DFT results

Q: What does r²SCAN+rVV10 give for Er4GeTe3 (Pm-3m)?
A: The crystal density is 8.67 g/cm³ and the N(EF) is 0.305 per eV per atom.

Task: estimate the GGA-PBEsol result for CaPt2Zn4 (P42/mnm).
Answer: crystal density 9.86 g/cm³, formation energy ΔEcp relative to the most competing phases -1 meV atom⁻¹ and N(EF) 0.30 per eV per atom

Q: What does r²SCAN give for Rb2LiGaF6 (Fm-3m)?
A: The crystal density is 4.43 g/cm³, the formation energy ΔEcp relative to the most competing phases is 10 meV atom⁻¹ and the E_coh is 4.21 eV atom⁻¹.

Task: estimate the r²SCAN result for ordered Hf0.125Zr0.875N (Fm-3m).
Answer: crystal density 8.04 g/cm³, formation energy ΔEcp relative to the most competing phases 25 meV atom⁻¹, E_coh 7.21 eV atom⁻¹ and N(EF) 0.31 per eV per atom

Task: estimate the r²SCAN result for Cu2MgSnSe4 (I-42m).
Answer: crystal density 5.07 g/cm³, formation energy ΔEcp relative to the most competing phases 20 meV atom⁻¹ and E_coh 3.47 eV atom⁻¹
Experiment gives it a density of 5.188 g/cm³ (tetragonal, polycrystal, directly measured).

Task: estimate the GGA-PBEsol result for Ti5SiSb2 (I4/mcm).
Answer: crystal density 6.30 g/cm³, formation energy ΔEcp relative to the most competing phases -47 meV atom⁻¹ and N(EF) 0.88 per eV per atom

Task: estimate the r²SCAN+rVV10 result for WC-type HfS (P-6m2).
Answer: crystal density 10.30 g/cm³, formation energy ΔEcp relative to the most competing phases -175 meV atom⁻¹, E_coh 6.62 eV atom⁻¹ and N(EF) 0.06 per eV per atom

Task: estimate the r²SCAN+D4 result for Y4As3 (R-3m).
Answer: crystal density 5.17 g/cm³, formation energy ΔEcp relative to the most competing phases 55 meV atom⁻¹ and N(EF) 0.39 per eV per atom

Q: What does r²SCAN give for Al2HfO5 (Cmcm)?
A: The crystal density is 5.87 g/cm³, the formation energy ΔEcp relative to the most competing phases is 96 meV atom⁻¹ and the E_coh is 6.87 eV atom⁻¹.

Q: What does r²SCAN give for AcPtAl (Pnma)?
A: The crystal density is 10.26 g/cm³, the formation energy ΔEcp relative to the most competing phases is 85 meV atom⁻¹, the E_coh is 5.29 eV atom⁻¹ and the N(EF) is 0.61 per eV per atom.

Q: What does r²SCAN give for Nb8BC7 (Fm-3m) (no spin)?
A: The crystal density is 7.65 g/cm³, the E_coh is 7.57 eV atom⁻¹ and the N(EF) is 0.348 per eV per atom.

Q: What does r²SCAN give for Fe2Co5Ge (Pbam)?
A: The crystal density is 8.74 g/cm³, the formation energy ΔEcp relative to the most competing phases is 97 meV atom⁻¹, the E_coh is 4.67 eV atom⁻¹ and the N(EF) is 0.57 per eV per atom.

Q: What does r²SCAN+rVV10 give for IrSn3S (C2/c)?
A: The crystal density is 8.17 g/cm³, the formation energy ΔEcp relative to the most competing phases is 22 meV atom⁻¹ and the E_coh is 4.54 eV atom⁻¹.

Q: What does r²SCAN give for WAlSi (P3212)?
A: The crystal density is 9.34 g/cm³, the formation energy ΔEcp relative to the most competing phases is 0 meV atom⁻¹, the E_coh is 5.66 eV atom⁻¹ and the N(EF) is 0.49 per eV per atom.

Task: estimate the r²SCAN result for Ti5NbMn4 (P4/mmm).
Answer: crystal density 6.36 g/cm³, formation energy ΔEcp relative to the most competing phases 19 meV atom⁻¹, E_coh 4.36 eV atom⁻¹ and N(EF) 0.86 per eV per atom

Q: What does r²SCAN give for Ni5Al6 (Immm)?
A: The crystal density is 5.50 g/cm³, the formation energy ΔEcp relative to the most competing phases is 24 meV atom⁻¹, the E_coh is 4.71 eV atom⁻¹ and the N(EF) is 0.41 per eV per atom.

Task: estimate the r²SCAN+rVV10 result for Cd4ZnS5 (R3m).
Answer: crystal density 4.70 g/cm³, formation energy ΔEcp relative to the most competing phases 23 meV atom⁻¹ and E_coh 3.03 eV atom⁻¹

Task: estimate the r²SCAN result for TiFeB3 (Cmcm).
Answer: crystal density 5.40 g/cm³, formation energy ΔEcp relative to the most competing phases 44 meV atom⁻¹, E_coh 6.32 eV atom⁻¹ and N(EF) 0.27 per eV per atom

Task: estimate the r²SCAN result for Hf2Ta2C3S (R3m) (no spin).
Answer: crystal density 12.54 g/cm³, E_coh 7.76 eV atom⁻¹ and N(EF) 0.258 per eV per atom

Q: What does r²SCAN give for Zn2Ni9O13 (C2/m)?
A: The crystal density is 6.56 g/cm³, the formation energy ΔEcp relative to the most competing phases is 81 meV atom⁻¹, the E_coh is 4.56 eV atom⁻¹ and the N(EF) is 0.26 per eV per atom.

Q: What does r²SCAN+rVV10 give for ScAsTe (Pnma)?
A: The crystal density is 6.16 g/cm³, the formation energy ΔEcp relative to the most competing phases is 22 meV atom⁻¹ and the E_coh is 4.38 eV atom⁻¹.

Q: What does r²SCAN give for Ca2Pd2Al (C2/c)?
A: The crystal density is 4.91 g/cm³, the formation energy ΔEcp relative to the most competing phases is -43 meV atom⁻¹, the E_coh is 3.98 eV atom⁻¹ and the N(EF) is 0.29 per eV per atom.

Task: estimate the r²SCAN result for LaHfPt (I4/mmm).
Answer: crystal density 11.28 g/cm³, formation energy ΔEcp relative to the most competing phases 110 meV atom⁻¹, E_coh 6.14 eV atom⁻¹ and N(EF) 0.76 per eV per atom

Q: What does r²SCAN+U give for KCrF6 (R-3)?
A: The crystal density is 3.10 g/cm³ and the formation energy ΔEcp relative to the most competing phases is -43 meV atom⁻¹.

Task: estimate the r²SCAN result for Y2Co3Ru3B4 (P6/mmm).
Answer: crystal density 8.13 g/cm³, formation energy ΔEcp relative to the most competing phases 86 meV atom⁻¹, E_coh 5.92 eV atom⁻¹ and N(EF) 0.37 per eV per atom

Q: What does r²SCAN+rVV10 give for InSiTe3 (P-31m)?
A: The crystal density is 5.56 g/cm³, the formation energy ΔEcp relative to the most competing phases is -39 meV atom⁻¹ and the E_coh is 3.27 eV atom⁻¹.

Q: What does r²SCAN+rVV10 give for Pt2Sn3 (P63/mmc)?
A: The crystal density is 11.63 g/cm³, the formation energy ΔEcp relative to the most competing phases is -8 meV atom⁻¹, the E_coh is 5.05 eV atom⁻¹ and the N(EF) is 0.29 per eV per atom.

Q: What does r²SCAN give for Sr3TeO4I2 (Amm2)?
A: The crystal density is 5.04 g/cm³, the formation energy ΔEcp relative to the most competing phases is -38 meV atom⁻¹ and the E_coh is 4.48 eV atom⁻¹.

Q: What does r²SCAN give for ordered Mg0.25Cd0.75S (P-43m)?
A: The crystal density is 4.13 g/cm³, the formation energy ΔEcp relative to the most competing phases is 10 meV atom⁻¹ and the E_coh is 3.10 eV atom⁻¹.

Q: What does r²SCAN+rVV10 give for NaSH (P21/m)?
A: The crystal density is 1.87 g/cm³, the formation energy ΔEcp relative to the most competing phases is -96 meV atom⁻¹ and the E_coh is 3.00 eV atom⁻¹.
As measured, NaSH (R-3m) has a density of 1.79 g/cm³ (298 K).

Q: What does r²SCAN+rVV10 give for Rb2MgBr4 (I4/mmm)?
A: The crystal density is 3.66 g/cm³, the formation energy ΔEcp relative to the most competing phases is 8 meV atom⁻¹ and the E_coh is 3.23 eV atom⁻¹.

Task: estimate the vdW-DF-cx result for ZrMo2O8 (C2/m).
Answer: crystal density 4.17 g/cm³ and formation energy ΔEcp relative to the most competing phases 29 meV atom⁻¹
Measurements on ZrMo2O8 (phase not stated) find a density of 3.9 g/cm³.